Simulation summary

Formula	Space group	System	Method	Remark	Result
Cs2AgFeCl6	Fm-3m	neutral Cl vacancy, 40-atom cell	SCAN+rVV10	not the ground state; doubtful: the run may have ended in a false, metastable or unconverged electronic or spin state	largest on-site spin moment 3.925 μB
BaCa3Al8	R3m	neutral Ba-on-Ca antisite (next to 12 Al, 3 Ba and 1 Ca), 48-atom cell, from the pure elements	MACE-MPA-0 (machine-learned potential)	-	energy of formation 0.4 eV
Pd2LaSrAs2	P-3m1	(11-20) face, slab thickness = 8.6 Å	DFT-r2SCAN	-	mean density of states in a window of roughly ±0.2 eV centred on E_F 0.748 states/eV per atom
copper (Cu)	-	substitutional Be, 3.7% Be substitution	SOGGA	doubtful	mean density of states in a window of roughly ±0.4 eV centred on E_F 0.274 states/eV per atom
Cd2Pb3S5	C2/m	-	DFT-HSE06	-	computed widest gap in the density of states around E_F 1.403 eV; computed energy gap between occupied and unoccupied states 1.403 eV
magnesium cyanamide (MgCN2)	P63/mmc	(11-20) face, slab thickness = 8.1 Å	DFT-HSE06	-	computed band gap 4.3 eV
ZnCd3Hg2S6	P1	-	DFT-PBEsol	-	polycrystalline longitudinal sound velocity 3.909 km/s; v_t (polycrystal) 1.807 km/s; Debye temperature from elastic constants 210.5 K
Si7CGe6	R3	B substituting for Si (site 3 of 3), 1 in 14	AM05	doubtful: it includes the strain energy of another functional's geometry	energy of substitution 0.8 eV